With MACE-MPA-0 (machine-learned potential), we obtain for a VWSi4(100) slab [C2/m] (d_slab = 15.7 Å) an E_surf of 1.8 J/m2.
In experiments on Pd (fcc, Fm-3m), the mean surface energy is 2.1 J/m². Calculations on a dhcp Pd(10-10) slab (d_slab = 7.1 Å) with MACE-MPA-0 (machine-learned potential) yield an E_surf of 1.4 J/m2.
Calculations on a HfSiSe(100) slab [P4/nmm] (d_slab = 5.3 Å) with DFT-PBEsol (remark: doubtful: it includes the strain energy of another functional's geometry) yield an E_surf of 2.0 J/m2.
With MACE-MPA-0 (machine-learned potential), we obtain for a BaAg2Ga(11-20) slab [R-3m] (d_slab = 9.1 Å) an E_surf of 0.6 J/m2.
Calculations on a Fe2PtPd(100) slab [I4/mmm] (d_slab = 7.6 Å) with r2SCAN+rVV10 (remark: doubtful: it includes the strain energy of another functional's geometry) yield an E_surf of 2.4 J/m2.
With DFT-PBE, we obtain for the (100) surface of PdF4 [I41md] (6.6 Å film) (remark: doubtful: it includes the strain energy of another functional's geometry) an E_surf of 0.6 J/m2.
Calculations on an In3PAs2(010) slab [Imm2] (d_slab = 12.7 Å) with PET-OMAD-S (machine-learned potential) yield an E_surf of 0.5 J/m2.
Calculations on a GaAlNAs(11-20) slab [P3m1] (d_slab = 3.6 Å) with DFT (LDA) (remark: doubtful: it includes the strain energy of another functional's geometry) yield an E_surf of 0.4 J/m2.